Computed values

Within r2SCAN-D4//ωB97X-D3(BJ), the formation of the MoClBr₂⁺/Cl⁻ ion pair in electron collisions with free MoCl₂Br₂ molecules (remark: not checked against measurements) is found to have a 0 K thermochemical threshold energy of 8.65 eV.
Within CCSD(T)//ωB97X-D3(BJ), the electron-attachment-induced fragmentation of vapor-phase CoHF₂ into CoHF⁻ and neutral F (remark: not checked against measurements; spin-contaminated) is found to have a 0 K thermochemical threshold energy of 2.21 eV.
the electron-induced dipolar dissociation of gaseous TiCl(NH₂)₂ into TiCl(NH₂)⁺ and NH₂⁻ was studied in CCSD(T)//ωB97X-D3(BJ) (remark: not checked against measurements), where its 0 K thermochemical threshold energy equals 10.63 eV.
the gas-phase dissociative electron attachment e⁻ + Si2F6 → SiF3SiF2 + F⁻ (parent molecule: hexafluorodisilane) was studied in r2SCAN-D4//ωB97X-D3(BJ) (remark: not checked against measurements), where its 0 K thermochemical threshold energy equals 3.39 eV.
Within PBE0-D3(BJ)//ωB97X-D3(BJ), the gas-phase dissociative ionization e⁻ + Hdmpd → (CH3)2CCHCCH2 + CH3⁺ + 2 e⁻ (parent molecule: 2,4-dimethyl-1,3-pentadiene) is found to have a 0 K thermochemical threshold energy of 13.50 eV.
the gas-phase dissociative electron attachment e⁻ + HfCl2(OEt) → HfCl(OEt)⁻ + Cl was studied in CCSD(T)//ωB97X-D3(BJ) (remark: not checked against measurements), where its 0 K thermochemical threshold energy equals 4.30 eV.
Within ωB97M-V//ωB97X-D3(BJ), the gas-phase dissociative electron attachment e⁻ + InBr → In⁻ + Br (remark: not checked against measurements; an atom's spin-orbit lowering may be too small) is found to have a 0 K thermochemical threshold energy of 3.54 eV.
the gas-phase electron-impact dissociative ionization e + SnCl₃ → SnCl₂⁺ + Cl + 2e was studied in CCSD(T)//ωB97X-D3(BJ) (remark: not checked against measurements), where its 0 K thermochemical threshold energy equals 11.77 eV.
the gas-phase electron-impact dissociative ionization e + GeF₂Br → GeF₂⁺ + Br + 2e was studied in PBE0-D3(BJ)//ωB97X-D3(BJ) (remark: not checked against measurements), where its 0 K thermochemical threshold energy equals 12.65 eV.
the gas-phase dissociative ionization e⁻ + Bi(OtBu) → Bi⁺ + OtBu + 2 e⁻ was studied in PBE0-D3(BJ)//ωB97X-D3(BJ) (remark: not checked against measurements; an atom's spin-orbit lowering may be too small), where its 0 K thermochemical threshold energy equals 9.60 eV.
the gas-phase dissociative ionization e⁻ + GeMe2Cl → GeMe2 + Cl⁺ + 2 e⁻ was studied in CCSD(T)//ωB97X-D3(BJ) (remark: not checked against measurements; a structure keeps a stray imaginary mode), where its 0 K thermochemical threshold energy equals 15.99 eV.
Within r2SCAN-D4//ωB97X-D3(BJ), the gas-phase dissociative electron attachment e⁻ + SiMe2F2 → SiMe2F⁻ + F (remark: not checked against measurements) is found to have a 0 K thermochemical threshold energy of 5.91 eV.
Within ωB97M-V//ωB97X-D3(BJ), the Nb⁺ + SH + 2e⁻ product channel in the electron ionization of gas-phase Nb(SH) (remark: not checked against measurements; an atom's spin-orbit lowering may be too small) is found to have a 0 K thermochemical threshold energy of 10.10 eV.
the gas-phase ion-pair formation e⁻ + AlCl(NEt2) → Al(NEt2)⁺ + Cl⁻ + e⁻ was studied in B2GP-PLYP-D3(BJ)//ωB97X-D3(BJ) (remark: not checked against measurements), where its 0 K thermochemical threshold energy equals 7.40 eV.
the gas-phase dissociative electron attachment e⁻ + ZnEt(CF3) → ZnEt⁻ + CF3 was studied in ωB97M-V//ωB97X-D3(BJ) (remark: not checked against measurements), where its 0 K thermochemical threshold energy equals 2.46 eV.
the gas-phase dissociative ionization e⁻ + SiH3(NH2) → SiH2(NH2)⁺ + H + 2 e⁻ was studied in ωB97M-V//ωB97X-D3(BJ) (remark: not checked against measurements), where its 0 K thermochemical threshold energy equals 10.44 eV.
the gas-phase dissociative ionization e⁻ + ReS → Re⁺ + S + 2 e⁻ was studied in PBE0-D3(BJ)//ωB97X-D3(BJ) (remark: not checked against measurements; a ground state's spin is unsure), where its 0 K thermochemical threshold energy equals 11.62 eV.
the gas-phase electron-impact dissociative ionization WH₂F₂ + e⁻ → F⁺ + WH₂F + 2e⁻ was studied in B2GP-PLYP-D3(BJ)//ωB97X-D3(BJ) (remark: not checked against measurements; a ground state's spin is unsure), where its 0 K thermochemical threshold energy equals 23.20 eV.
the gas-phase ion-pair formation e⁻ + MoO(Me-amd)2 → Mo(Me-amd)2⁺ + O⁻ + e⁻ (Me-amd: N,N'-dimethylacetamidinato) was studied in PBE0-D3(BJ)//ωB97X-D3(BJ) (remark: not checked against measurements), where its 0 K thermochemical threshold energy equals 10.75 eV.
the gas-phase dissociative ionization e⁻ + Ru(tBu-dad) → Ru + tBu-dad⁺ + 2 e⁻ (tBu-dad: 1,4-di-tert-butyl-1,4-diazabutadiene) was studied in B2GP-PLYP-D3(BJ)//ωB97X-D3(BJ) (remark: not checked against measurements; a ground state's spin is unsure; an atom's spin-orbit lowering may be too small), where its 0 K thermochemical threshold energy equals 10.89 eV.
Within PBE0-D3(BJ)//ωB97X-D3(BJ), the gas-phase electron-impact dissociative ionization e + YCl₂ → YCl⁺ + Cl + 2e (remark: not checked against measurements) is found to have a 0 K thermochemical threshold energy of 11.47 eV.
the gas-phase dissociative electron attachment e⁻ + SiEt(NMe2) → Si(NMe2) + C2H5⁻ was studied in r2SCAN-D4//ωB97X-D3(BJ) (remark: not checked against measurements), where its 0 K thermochemical threshold energy equals 3.02 eV.
the gas-phase ion-pair formation e⁻ + BEtCl → BEt⁺ (rearranged) + Cl⁻ + e⁻ was studied in r2SCAN-D4//ωB97X-D3(BJ) (remark: not checked against measurements), where its 0 K thermochemical threshold energy equals 8.99 eV.
the gas-phase dissociative ionization e⁻ + c-C4H2F6 → C4H2F5⁺ (SMILES F[C]1CC(F)(F)C1(F)F) + F + 2 e⁻ (parent molecule: 1,1,2,2,3,3-hexafluorocyclobutane) was studied in PBE0-D3(BJ)//ωB97X-D3(BJ), where its 0 K thermochemical threshold energy equals 13.82 eV.
Within B2GP-PLYP-D3(BJ)//ωB97X-D3(BJ), the production of OH⁻ plus GeH(OH)₂ by dissociative attachment of a free electron to vapor-phase GeH(OH)₃ (remark: not checked against measurements) is found to have a 0 K thermochemical threshold energy of 2.78 eV.
the dissociative ionization channel e⁻ + Si(NiPr₂) → NiPr₂⁺ + Si + 2e⁻ (gas phase, rearranged cation) was studied in B2GP-PLYP-D3(BJ)//ωB97X-D3(BJ) (remark: not checked against measurements), where its 0 K thermochemical threshold energy equals 8.94 eV.
Within CCSD(T)//ωB97X-D3(BJ), the gas-phase dissociative electron attachment e⁻ + AlH(NHtBu) → Al(NHtBu) + H⁻ (remark: not checked against measurements) is found to have a 0 K thermochemical threshold energy of 1.04 eV.
Within r2SCAN-D4//ωB97X-D3(BJ), dissociative ionization of gaseous SiCl₂(OH) to SiCl₂⁺ + OH + 2e⁻ by electron impact (remark: not checked against measurements) is found to have a 0 K thermochemical threshold energy of 13.07 eV.
the gas-phase ion-pair formation e⁻ + AlMe(OAc) → Al(OAc)⁺ + CH3⁻ + e⁻ was studied in r2SCAN-D4//ωB97X-D3(BJ) (remark: not checked against measurements), where its 0 K thermochemical threshold energy equals 9.77 eV.
the gas-phase ion-pair formation e⁻ + Si(vinyl)Cl3 → SiCl3⁻ + C2H3⁺ + e⁻ was studied in CCSD(T)//ωB97X-D3(BJ) (remark: not checked against measurements), where its 0 K thermochemical threshold energy equals 10.04 eV.
the gas-phase dissociative ionization e⁻ + 4-MeC6H4NH2 → C6H6N⁺ (SMILES Nc1cc[c]cc1) + CH3 + 2 e⁻ (parent molecule: 4-methylaniline) was studied in B2GP-PLYP-D3(BJ)//ωB97X-D3(BJ) (remark: this method's mean absolute error is over its lab check's limit), where its 0 K thermochemical threshold energy equals 12.06 eV.
Within r2SCAN-D4//ωB97X-D3(BJ), the gas-phase ion-pair formation e⁻ + Hf(OMe)2 → Hf(OMe)⁺ + OCH3⁻ + e⁻ (remark: not checked against measurements) is found to have a 0 K thermochemical threshold energy of 9.53 eV.